Task: estimate the r2SCAN on r2SCAN+rVV10 geometries result for the reaction Ga-O + H2O → Ga-OH + H-O of one molecule with one Ga-O bond in a-Ga2O3 (at one 1.84 Å bond picked as typical, with the attacked Ga bonded to 4 O, and the leaving O to 3 Ga at angles of 114° and 114° to the bond) (remark: not checked against measurements; a learned potential made the glass; other bonds change too; the search is unsure in glasses with a metal).
Answer: pre-reaction complex (PRC) formation energy from the free gas molecule and the empty glass host 0.65 eV

Task: estimate the transition-state theory on r2SCAN+rVV10 result for the reaction Mo(C6H6)2 → C12H11Mo* + H* (by C-H scission) on bare cobalt(0001) (0.84 nm² cell, gas at 10 Pa) (remark: this method missed its lab check on sticking probabilities; a higher saddle may lie on the way; crowded by its periodic images).
Answer: common logarithm of the rate coefficient for the reverse process (per second) at 250 °C 7.4

Q: What does transition-state theory on rev-vdW-DF2//r2SCAN+rVV10 give for (cyclopentadienyl)tris(dimethylamido)hafnium adsorbed on a full inhibitor layer of HCOOH (bound by HCOOH + OH* → CHO2* + H2O; 6.7 per nm²), less one molecule per cell, on amorphous HfO2 with 6.7 OH per nm² (1.19 nm² cell) (remark: not checked against measurements; one patch of a glass that a learned potential made; with estimated vibrations)?
A: The Arrhenius E_des for intact molecular desorption at 250 °C is 0.73 eV, the base-10 logarithm of the rate constant for desorption of the intact molecule in s⁻¹ at 150 °C is 10.4 and the base-10 logarithm of the rate constant for desorption of the intact molecule in s⁻¹ at 250 °C is 12.1.

Q: What does r2SCAN+rVV10 give for wurtzite Al0.67Sc0.33N:Be (12.5% of cation sites) with compensating N vacancies (4.17% of N sites) (stress-free, one quasi-random Al26Sc16Be6N46 cell)?
A: The cell volume per cation is 22.50 Å³, the ratio of lattice constants c/a is 1.484 and the average internal parameter u is 0.4147.